DFT results

Crystal & Space group & Theory & Result \\
\hline
Bi1 Cr1 Ti5 V1 & Amm2, #38 & r²SCAN & site magnetic moment (max.) 2.94 μ_B; μ_0M_s 0.06 T; Fermi-level spin polarization magnitude 1 %; magnetic energy difference ΔE = E$_{other}$ − E$_{FM}$ (lowest-energy other order) 19 meV per magnetic atom \\
Cd4 Hg2 Te7 Tl2 & P4$_{2}$nm, #102 & r²SCAN+rVV10 & bulk modulus B 26 GPa \\